First-principles data

With PBEsol, we obtain for Li4AuI2Cl [No. 10] a formation energy from the elements of -1.13 eV per atom.
With r2SCAN, we obtain for Sc7InO12 [No. 6] a formation energy from the elements of -3.45 eV per atom.
With RPA@r2SCAN, we obtain for HgSnS2 [No. 123] (remark: doubtful: it includes the strain energy of another functional's geometry) a formation energy from the elements of -0.29 eV per atom.
Calculations on MnAu2Ga [Fm-3m] with BLYP (remark: doubtful: it includes the strain energy of another functional's geometry) yield a formation energy from the elements of -0.05 eV per atom.
Calculations on InB4NAs4 [R3m] with SG4 yield a formation energy from the elements of -0.03 eV per atom.
With rSCAN, we obtain for HfRu2Ti [P4/mmm] a formation energy from the elements of -0.80 eV per atom.
With LDA, we obtain for CaMg2Se3 [No. 71] (remark: doubtful: it includes the strain energy of another functional's geometry) a formation energy from the elements of -1.53 eV per atom.
With PET-OMAD-S (machine-learned potential), we obtain for Cs2H2S [No. 139] a formation energy from the elements of -0.64 eV per atom.
With vdW-DF-cx, we obtain for CaH4S2Br2 [No. 12] a formation energy from the elements of -0.93 eV per atom.
With RPA@r2SCAN, we obtain for Sc2SiSe [R-3m] (remark: doubtful: it includes the strain energy of another functional's geometry) a formation energy from the elements of -1.24 eV per atom.
With r2SCAN, we obtain for CaWF6 [No. 225] a formation energy from the elements of -3.07 eV per atom.
As measured, Zn2SiO4 (R-3) has a formation enthalpy of -1643.1 kJ/mol (298 K). With PBEsol+D3(BJ), we obtain for Zn2SiO4 [No. 65] (remark: doubtful: it includes the strain energy of another functional's geometry) a formation energy from the elements of -1.92 eV per atom.